Crystal, Symmetry, Case, Theory, Remark, Result
Zr2HfPdSi4, Pm, uniaxially strained by +3.6% along [100], PBEsol, -, DOS near E_F (about ±0.2 eV) 0.373 states/eV per atom; energy difference ΔE with respect to the unstrained lattice 1.025 meV per atom; uniaxial stress σ (positive in tension) 2.038 GPa
Ta2NbMo5, I4/mmm, -, HSE06, -, DOS near E_F (about ±0.2 eV) 0.449 states/eV per atom; G_Hill 100.5 GPa; Young's modulus (Voigt–Reuss–Hill average) 266.6 GPa; second-order elastic constant C11 384.8 GPa; second-order elastic constant C12 230.7 GPa; second-order elastic constant C13 155.7 GPa
SiSe, F-43m, -, rev-vdW-DF2, -, DOS near E_F (about ±0.2 eV) 0.399 states/eV per atom; average electron speed at the Fermi level 5.559 10⁵ m/s; ΔE relative to Cmc21 675.2 meV per atom
HfZrTaSe6, Cm, -, HISS, -, DOS near E_F (about ±0.2 eV) 0.241 states/eV per atom
BaIn6Si2, P4/mmm, constrained to the BaIn6Al2 lattice, HSE03+SOC, -, DOS near E_F (about ±0.2 eV) 0.478 states/eV per atom
LaCuGe, P-6m2, under biaxial strain of +0.75% in the (0001) plane, HSE06, -, "DOS near E_F (about ±0.2 eV) 0.408 states/eV per atom; average electron speed at the Fermi level 2.818 10⁵ m/s; energy difference ΔE with respect to the unstrained lattice 1.360 meV per atom; average in-plane normal stress (+ tensile, − compressive) 1.403 GPa"
PdCuAsO, P4/nmm, under biaxial strain of -0.75% in the (001) plane, MS-B86bl, -, DOS near E_F (about ±0.2 eV) 0.531 states/eV per atom
SrLaAu4Sn4, P4mm, -, LDA, "doubtful: the k-mesh, or the interpolation on it, may be too coarse", DOS near E_F (about ±0.2 eV) 0.384 states/eV per atom